Q: What does r2SCAN+D3(BJ) give for orthorhombic AgHg$_2$GaSe$_2$S$_2$ (Fmm2, no. 42) (remark: doubtful: it includes the strain energy of another functional's geometry)?
A: The excess enthalpy over a mechanical mixture of I$\bar{4}$2m AgHg$_2$GaSe$_4$ and I$\bar{4}$2m AgHg$_2$GaS$_4$ is 4.588 meV per atom.